Simulation summary

[PET-OMAD-S (machine-learned potential)] LuYMg6 in P4/mmm: bulk modulus = 41 GPa